First-principles data

Ca2BiSb [R3m], (11-20) surface, 9.8 Å film / HSE06 / computed band gap 0.24 eV
BaSrGeAs2 [P21, #4] / HSEsol / computed band gap 0.96 eV